At the r2SCAN level, ordered W$_{0.5}$Mo$_{0.5}$Pt (Cmmm) shows a heat of formation of -0.23 eV atom⁻¹.